With PBE, we obtain for NiSi2 (space group Fm-3m) (at 4.5 GPa) a lowest zone-centre optic mode frequency (negative when imaginary) of 314.5 1/cm. With GFN1-xTB (tight binding), we obtain for Al2PAs (space group R3m) a lowest zone-centre optic mode frequency (negative when imaginary) of 66.81 1/cm. Calculations on Ga5AlN2P4 (space group Cm, No. 8) with MACE-MPA-0 (machine-learned potential) yield a lowest zone-centre optic mode frequency (negative when imaginary) of 83.28 1/cm. With PET-MAD-S 1.6 (machine-learned potential), we obtain for PbSi3C4 (space group Pmm2) (on the lattice of SnSi3C4) a lowest zone-centre optic mode frequency (negative when imaginary) of 131.5 1/cm. With PBE, we obtain for cubic SrTiO3 (space group Pm-3m) a lowest zone-centre optic mode frequency (negative when imaginary) of -123.5 1/cm. Calculations on Ge3Bi2Se3Te3 (space group C2/m) with SevenNet-0 (machine-learned potential) yield a lowest zone-centre optic mode frequency (negative when imaginary) of -123.7 1/cm. Calculations on a two-dimensional crystal of BiSbI6 with r²SCAN yield a lowest zone-centre optic mode frequency (negative when imaginary) of 30.20 1/cm. Calculations on NiZnIn2 (space group P-3m1, No. 164) with PET-OMat-S (machine-learned potential) yield a lowest zone-centre optic mode frequency (negative when imaginary) of 94.82 1/cm. Calculations on BaAlSiH (space group P3m1, No. 156) (+3% equibiaxial strain in (10-10)) with PET-OMAD-S+D3(BJ) (machine-learned potential) yield a lowest zone-centre optic mode frequency (negative when imaginary) of 132.2 1/cm. Calculations on a sheet of AsSbSTe2 with SevenNet-l3i5+D3(BJ) (machine-learned potential) yield a lowest zone-centre optic mode frequency (negative when imaginary) of 51.52 1/cm. With GFN1-xTB (tight binding), we obtain for TaSi3C2Ge2 (space group Cm, No. 8) (remark: doubtful: it relaxed to a cell whose proportions differ from the given one's by over 8%) a lowest zone-centre optic mode frequency (negative when imaginary) of 72.96 1/cm. Calculations on Ga5InP6 (space group P3m1, No. 156) with PET-MAD-S 1.6 (machine-learned potential) yield a lowest zone-centre optic mode frequency (negative when imaginary) of 43.21 1/cm. Calculations on hexagonal CsMgCl3 (+1.5% uniaxial strain parallel to [0001]) with PBE yield a lowest zone-centre optic mode frequency (negative when imaginary) of 26.00 1/cm, an average high-frequency dielectric constant of 2.609, a mean long-wavelength refractive index of 1.615 and a linear birefringence (e-ray index minus o-ray index) of 0.017. With LDA, we obtain for chalcopyrite AgInSe2 (ε_biax = +2% in the (001) plane, all other strains zero) a lowest zone-centre optic mode frequency (negative when imaginary) of 34.78 1/cm. Calculations on a two-dimensional crystal of PbHgSe2 (biaxial strain ε∥ = -1.5%) with PBEsol yield a lowest zone-centre optic mode frequency (negative when imaginary) of 13.01 1/cm. With PET-OMat-S (machine-learned potential), we obtain for PbCdSSe (space group Pmm2, No. 25) a lowest zone-centre optic mode frequency (negative when imaginary) of 39.56 1/cm. Calculations on 1T-NiTe2 (space group P-3m1, No. 164) (-2% equibiaxial strain in (0001)) with PBE+D3(BJ) yield a lowest zone-centre optic mode frequency (negative when imaginary) of 92.32 1/cm. With SevenNet-l3i5 (machine-learned potential), we obtain for BeCu3O4 (space group P3m1) a lowest zone-centre optic mode frequency (negative when imaginary) of 29.07 1/cm. Calculations on CdZnSSe (space group Pmm2) (-0.8% uniaxial strain along [001]) with Stillinger-Weber (force field) yield a lowest zone-centre optic mode frequency (negative when imaginary) of 126.2 1/cm. Calculations on Y6InAlN8 (space group C2/m, No. 12) (+1.5% uniaxial strain parallel to [100]) with PBEsol yield a lowest zone-centre optic mode frequency (negative when imaginary) of -37.76 1/cm. Calculations on La2NiZnO6 (space group R-3) (+3% uniaxial strain along [0001], other dimensions held) with PBEsol yield a lowest zone-centre optic mode frequency (negative when imaginary) of -48.86 1/cm. With SevenNet-0 (machine-learned potential), we obtain for KTiSSe (space group Pmm2, No. 25) a lowest zone-centre optic mode frequency (negative when imaginary) of 71.62 1/cm. Calculations on Ba2AgSb (space group Fm-3m, No. 225) with revPBE+D3(BJ) yield a lowest zone-centre optic mode frequency (negative when imaginary) of 70.62 1/cm. With rigid-ion Morse (force field), we obtain for MgZn3O4 (space group P-4m2, No. 115) (+3% uniaxial strain parallel to [110]) a lowest zone-centre optic mode frequency (negative when imaginary) of 113.7 1/cm. Calculations on ZrSn3C4 (space group P-43m, No. 215) (+1.5% uniaxial strain parallel to [001]) with r²SCAN yield a lowest zone-centre optic mode frequency (negative when imaginary) of 130.9 1/cm and an average high-frequency dielectric constant of 10.18. Calculations on B3PAs2 (space group Imm2, No. 44) (ε_biax = +2.4% in the (100) plane, all other strains zero) with GFN1-xTB (tight binding) yield a lowest zone-centre optic mode frequency (negative when imaginary) of 171.5 1/cm. With PET-OMAD-S (machine-learned potential), we obtain for InGaSb2 (space group P3m1, No. 156) a lowest zone-centre optic mode frequency (negative when imaginary) of 33.67 1/cm. Calculations on HfZrO4 (space group I-4m2, No. 119) with rev-vdW-DF2 yield a lowest zone-centre optic mode frequency (negative when imaginary) of 119.7 1/cm. With PBEsol, we obtain for NiAl5 (space group C2/m) a lowest zone-centre optic mode frequency (negative when imaginary) of 112.5 1/cm. With MACE-MPA-0 (machine-learned potential), we obtain for Sc4InBN6 (space group P3m1, No. 156) a lowest zone-centre optic mode frequency (negative when imaginary) of -305.0 1/cm. With PBE, we obtain for wurtzite AlN (space group P63mc, No. 186) (+2% [0001] uniaxial strain, lateral dimensions fixed) a lowest zone-centre optic mode frequency (negative when imaginary) of 233.7 1/cm. With PET-OMat-S (machine-learned potential), we obtain for Ga3PAsSb (space group P3m1, No. 156) a lowest zone-centre optic mode frequency (negative when imaginary) of 44.75 1/cm.